Computed values

interstitial H near the interface of orthorhombic HfO2(100) on amorphous SiO2, 6.4 Å into the amorphous SiO2 from interface 1, bonded to 1 O at charge +1, bonded to 1 Si at charge -1; r²SCAN (remark: one site in one model; a metastable level in HSE06; the H stays a proton, with its electrons on the stack's own atoms; its depth differs with its charge; the same calculation in HSE06 missed its lab check); transition level above valence band of orthorhombic HfO2 (0/-1): 2.93 eV